{"formula": "O interstitial near the Al2O3/4H-SiC(0001) interface", "case": "5.2 Å into the amorphous Al2O3 from interface 2, the C face, (000-1), of 4H-SiC against Al2O3, bonded to 2 Al at charge 0, bonded to 3 Al at charge -2, Fermi level at the VBM of 4H-SiC, against O2 molecules", "xc": "HISS", "remark": "one site in one model; the defect moves or rebonds away from this site; not checked against measurements", "formation energy of the 0 charge state [eV]": 0.35}
{"formula": "V_N near the SiO2/GaN(1-100) interface", "case": "1.7 Å deep in GaN, measured from interface 1, 4-fold coordinated by Ga", "xc": "HSE", "remark": "one site in one model", "total spin moment in charge state +3 [Bohr magnetons]": 0.00, "minimum Ga–Ga distance across the vacancy (q = +3) [Å]": 3.73}
{"formula": "gaseous Hf(NMe2)3(O2CH)", "case": "name: tris(dimethylamido)(formato)hafnium", "xc": "PBE0-D3(BJ)//ωB97X-D3(BJ)", "remark": "not checked against measurements", "vertical ionisation energy (VIE) [eV]": 7.47, "AIE [eV]": 6.76}
{"formula": "SiCl3* dissociation to SiCl2* + Cl* on the Ru/Si termination of CsCl-type RuSi(110), Si-precovered at 14.4 nm⁻²", "case": "slab cell with a surface area of 0.97 nm²", "xc": "harmonic transition-state theory on RPBE//rev-vdW-DF2", "remark": "the surface itself rearranges", "300 °C reverse rate constant per site at unit coverages, log10(k/s⁻¹)": 6.1}
{"formula": "monoclinic HfO2", "sg": "P21/c", "case": "Mg on Hf's site next to S on O's site, charge -1, spin 1/2, on the O site with 3 Hf at a mean 2.08 Å, about C1 symmetry, nucleus: O with 2 Hf at 2.05 Å, 1 Mg at 2.21 Å and 1 S at 2.31 Å, 2.31 Å from the atom with the most spin", "xc": "PBEsol on HSE06 geometries", "remark": "this charge is never the stable one", "a_iso(¹⁷O) [MHz]": -53.4, "uniaxial hyperfine constant b of the oxygen-17 nucleus (A∥ = a + 2b) [MHz]": -48.0, "¹⁷O NQCC [MHz]": -4.24, "net spin within the atom's Voronoi cell [electrons]": 0.305}
{"formula": "TiAl (titanium aluminide)", "sg": "P4/mmm, #123", "case": "L1_0 structure, uniaxial strain normal to (001), lateral lattice fixed", "xc": "r²SCAN", "remark": "run without spin, though a magnetic state lies lower at the highest stress", "true stress at 1.2% tensile strain [GPa]": 2.18, "true stress at 3% tensile strain [GPa]": 5.29}
{"formula": "the reaction Al(CH3CH(CH2)CH3)2F* → Al(CH3CH(CH2)CH3)F* + CH3CH(CH2)CH3* on Al-terminated NiAl(100)", "xc": "harmonic transition-state theory on rev-vdW-DF2", "remark": "this method missed its lab check on barriers; the barrier may be far too high, as the top wasn't joined to the reactant; no saddle, as the path falls straight to the products", "log10 of the forward rate constant in s⁻¹ at 200 °C": 9.0, "log10 of the forward rate constant in s⁻¹ at 300 °C": 9.6, "log10 of the forward rate constant in s⁻¹ at 400 °C": 10.0, "300 °C reverse rate constant per site at unit coverages, log10(k/s⁻¹)": 5.6, "log10 of the fraction of gas-phase collisions with the surface that lead to reaction at 300 °C": 0.0}
{"formula": "clean Co(0001) surface", "case": "S atom (bonded to 3 O and C) of intact adsorbed MeSO3H, surface coverage 1.19 nm⁻²", "xc": "r²SCAN ΔSCF on r²SCAN+rVV10 geometries", "remark": "not checked against measurements; at best metastable, as a reacted form is lower", "core-level S 2p3/2 binding-energy shift (relative to S bonded to 3 O and C in gaseous MeSO3H, after adding the adsorbate-free surface's work function) [eV]": -1.37, "initial-state part of the S 2p3/2 shift (relative to S bonded to 3 O and C in gaseous MeSO3H, after adding the adsorbate-free surface's work function) [eV]": 0.83, "final-state (screening) part of the S 2p3/2 shift (relative to S bonded to 3 O and C in gaseous MeSO3H, after adding the adsorbate-free surface's work function) [eV]": -2.20}
{"formula": "In at the Ru(0001)/TiN(111) coincidence interface with Ti-terminated TiN", "case": "solute coverage 1 atom per 1.01 nm², 16:13 coincidence cell, 13.9° rotation, TiN strained 0.3% and 0.3%", "xc": "r²SCAN", "remark": "not checked against measurements; an idealized interface, with no sites tried inside the TiN; the conductor would break within itself first", "free-surface segregation energy in ruthenium, solute on the Ru fracture surface, referenced to a bulk substitutional site (negative if bound) [eV]": -2.46}
{"formula": "c-boron nitride", "case": "Be–Be complex (Be_{B}–Be_{B}), charge 0, atom: N with 3 B at 1.52 to 1.54 Å and 1 Be at 1.62 Å, 1.6 Å from the defect", "xc": "r²SCAN ΔSCF", "remark": "such values missed their lab check; the ground state's spin is unsure; less sure, as charge may have moved towards the hole", "N 1s core-level shift (CLS) referenced to the ideal bulk crystal [eV]": -1.20, "ΔE_B(N 1s) due to final-state effects (vs. the pristine host) [eV]": 0.01}
{"formula": "Al2O3/Al0.25Ga0.75N(0001)", "case": "Ga atom (bonded to 1 O at 1.88 Å, 2 N at 1.91 Å and 1 F at 1.92 Å; bonded to the added F; 0.8 Å into the Al0.25Ga0.75N from the interface at the Ga face (0001) of Al0.25Ga0.75N) at an N vacancy with added F (charge 0; 0.6 Å into the Al0.25Ga0.75N from the interface at the Ga face (0001) of Al0.25Ga0.75N) in a stack", "xc": "HSE06 ΔSCF", "remark": "atoms' shifts narrowly missed their lab check; one small model of the interface; the glass has partly ordered", "ΔE_B(Ga 2p) relative to the same atom in the defect-free system [eV]": 0.63}
{"formula": "pristine bixbyite-type In2O3(111)", "case": "Cl atom (bonded to 2 In of the surface) of reacted HCl (split into Cl (on In) and H (on O)), surface coverage 0.56 nm⁻²", "xc": "PBEsol ΔSCF on r²SCAN+rVV10 geometries", "remark": "not checked against measurements; other products may be lower", "E_B(Cl 2p3/2) − E_B(Cl 2p3/2, Cl bonded to H in HCl gas) [eV]": -3.83}
{"formula": "MoP (molybdenum phosphide)", "sg": "P-6m2, #187", "case": "Ni diffusion via vacancies, substitutional on the Mo site, paired with V_Mo", "xc": "RPBE on r²SCAN geometries", "remark": "not checked against measurements; activation energies built on it missed their lab check", "in-plane migration barrier, (001) plane [eV]": 3.56, "E_m (3D), upper bound [eV]": 4.85, "energy of the highest solute–vacancy exchange transition state above the lowest-energy solute–vacancy pair [eV]": 0.57}
{"formula": "amorphous 1:1:2 indium-gallium-zinc oxide", "case": "O atom (bonded to 1 In, 1 Ga and 2 Zn; 2.64 Å from the defect) at an O vacancy holding one H (charge -1; as H on metal; the missing O was bonded to 2 In and 2 Zn; nearest metals Zn at 1.7 Å, Zn at 2.0 Å, In at 2.1 Å, In at 2.1 Å and In at 3.1 Å)", "xc": "HSE06 on r²SCAN geometries", "remark": "such values missed their lab check; a learned potential made the glass; it may ionize in a larger cell; metals trap two of the electrons, and in HSE06 such forms are almost never as stable as charge +1", "¹⁷O C_Q [MHz]": -3.95}
{"formula": "amorphous indium zinc oxide with an atomic In:Zn ratio of 2:1", "case": "Zn atom (bonded to 4 O; to 5 O without the defect; 2.41 Å from the defect) at an O vacancy holding two H (charge +2; as one H on metal and a hydroxyl; the missing O was bonded to 3 In and 1 Zn; nearest metals In at 2.1 Å, In at 2.1 Å, In at 2.6 Å, Zn at 2.9 Å and In at 3.2 Å)", "xc": "r²SCAN", "remark": "not checked against measurements; a learned potential made the glass; without the cell's charged background, about 0.2 eV higher per unit of positive charge; with the core hole its sign may differ", "Zn 1s XPS binding energy shift (initial-state approximation) referenced to the mean of all Zn sites in the defect-free film [eV]": 0.16, "change in the atom's initial-state Zn 1s binding energy on introducing the defect [eV]": 0.41}
{"formula": "monolayer of Al2S2Se adopting the α-In2Se3 structure, layer sequence Se–Al–S–Al–S from top to bottom", "case": "the polar form is the one with its fourfold metal below, in a form with sixfold metals and the middle anion off-centre, on its own relaxed lattice", "xc": "r²SCAN+rVV10", "remark": "not checked against measurements", "total energy referenced to the polar state [meV per 5-atom cell]": 163.81}
{"formula": "4H-silicon carbide", "case": "F–B complex (F_{C}–B_{Si}), 4H polytype, charge +1, spin 1/2, on the hexagonal site of Si and the quasi-cubic site of C, about C1 symmetry, nucleus: Si with 4 C at 1.88 to 1.89 Å, 2.9 Å from the atom with the most spin", "xc": "r²SCAN on HSE06 geometries", "remark": "this charge is never the stable one; rough, as it's sensitive to the k-mesh; the isotropic part lacks core polarization", "²⁹Si isotropic hyperfine coupling constant [MHz]": -51.7, "anisotropic ²⁹Si hyperfine constant b (A∥ = a + 2b) [MHz]": -2.32}
{"formula": "InGaZnO4 (amorphous, surface OH: 6.9 nm⁻²)", "case": "band of the symmetric Ga-C stretch of CH3 bonded to Ga (one mode per cell) at the reacting site before the step O-GaMe2* + H2O → O-GaMe(OH)* + CH4 (earlier: GaMe3 binds at O-H and loses Me as CH4), 1.2 nm² per periodic cell", "xc": "r²SCAN+rVV10", "remark": "one small patch, and a learned potential made the glass", "average length of the stretching bonds [Å]": 1.956, "Cartesian IFC between the bonded atoms in the bond direction [eV/Å²]": 12.2}
{"formula": "reaction CH3OH* → CH3* + OH* on Ru(0001) precovered with 1.3 hfac per nm²", "case": "1.59 nm² cell, hfac: hexafluoroacetylacetonate", "xc": "optB88-vdW//rev-vdW-DF2", "remark": "not checked against measurements", "reaction energy with each species adsorbed separately [eV]": -0.63}
{"formula": "W-O bond breaking by Cl⁻(aq) in WO3 modeled as a WO2(OH)-OWO2OH cluster", "case": "explicit solvation by 3 further H2O, 1 mol dm⁻³ etchant, mechanism in which the metal first coordinates the new ligand", "xc": "ωB97M-V/C-PCM//B3LYP-D4", "remark": "this method missed its lab check; rough, as its top isn't a saddle; the metal has fewer neighbors than in many solids, so may react far more easily than its film; the metal may hold too few waters; ωB97M-V's barriers on metals are below measured ones; forms with a further bridge, which can be much lower, were left out", "overall free-energy barrier ΔG‡ (25 °C, largest climb from the reactants or any earlier minimum) [kJ/mol]": 56.4, "log10 of the reaction rate per bond in 1/s from the Eyring equation at 25 °C with 1 M etchant": 2.9}
{"formula": "ferroelectric lithium niobate", "sg": "R3c, #161", "case": "Pd at the Li position (Pd_{Li})", "xc": "r²SCAN", "nearest-neighbour distance d_NN of Pd (neighbour: O), charge +3 [Å]": 1.99, "Pd off-site displacement, q = +3 [Å]": 0.21, "nearest-neighbour distance d_NN of Pd (neighbour: O), charge +1 [Å]": 2.16, "Pd off-site displacement, q = +1 [Å]": 0.09, "nearest-neighbour distance d_NN of Pd (neighbour: O), charge -1 [Å]": 2.13, "Pd off-site displacement, q = -1 [Å]": 1.05}
{"formula": "bare Ir(111) surface", "case": "ordered monolayer of the alkyne C12H5F17 (R-C≡CH → RCC* + ½ H2, R = 1H,1H,2H,2H-perfluorodecyl), 2.62 molecules/nm², 1 per cell", "xc": "optB88-vdW on rev-vdW-DF2 geometries", "remark": "this kind of calculation missed its lab check; such changes were mostly too negative; noisy by about 0.05 eV", "coating-induced work function change [eV]": -0.58}
{"formula": "amorphous In-Ga-Zn oxide (In:Ga:Zn = 1:4:1)", "case": "O atom (neighbours Ga at 1.91 Å (which has 5 O), In at 2.06 Å (5 O), In at 2.15 Å (5 O); 3.54 Å from the defect) at an O vacancy (charge 0; the missing O was bonded to 1 In, 2 Ga and 1 Zn; nearest metals Ga at 1.5 Å, Zn at 1.8 Å, In at 2.3 Å, Ga at 2.8 Å and Zn at 3.1 Å)", "xc": "LAK on r²SCAN geometries", "remark": "such values missed their lab check; a learned potential made the glass; the sign means little, as η is near 1", "¹⁷O C_Q [MHz]": -3.47, "electric-field-gradient (EFG) asymmetry η": 0.86}
{"formula": "4H-SiC:Mg (P63mc, [Mg] = 1.3×10²¹ cm⁻³, 2.78% of C sites)", "case": "periodic array of neutral dopants, site beside 4 Si (quasi-cubic), at the undoped r2SCAN lattice, site symmetry 1, no spin-orbit coupling", "xc": "TASK on r²SCAN geometries", "remark": "not checked against measurements; another form is close in energy, and other methods may prefer it", "impurity scattering potential for holes (rms matrix element times cell volume) at q = 0.79 Å⁻¹ and 0.27 eV from the valence band edge [eV Å³]": 94}